Calculated properties

compound, space group, method, result, observed
MoGa2NiO6, C2/c, r2SCAN+U, pressure derivative of the band gap 0.5 meV/GPa; calculated volume deformation potential of the band gap a_V -0.09 eV; calculated logarithmic volume derivative of the minimum direct bandgap -0.15 eV; log-log slope of magnetic moment versus volume 0.17; bulk modulus 179 GPa, -
Ba3NaSbO6, R-3c, r2SCAN, pressure derivative of the band gap 71.1 meV/GPa; calculated volume deformation potential of the band gap a_V -6.43 eV; calculated logarithmic volume derivative of the minimum direct bandgap -6.39 eV; bulk modulus 90.4 GPa, -
AlLaBaSe4, P2_1/m, r2SCAN+rVV10, pressure derivative of the band gap -85.3 meV/GPa; calculated volume deformation potential of the band gap a_V 3.34 eV; calculated logarithmic volume derivative of the minimum direct bandgap 3.71 eV; bulk modulus 39.2 GPa, -
h-MgO, P63/mmc, r2SCAN, pressure derivative of the band gap 38.5 meV/GPa; calculated volume deformation potential of the band gap a_V -5.30 eV; calculated logarithmic volume derivative of the minimum direct bandgap -5.30 eV; bulk modulus 137 GPa, MgO (Fm-3m): bulk modulus 167 GPa (300 K)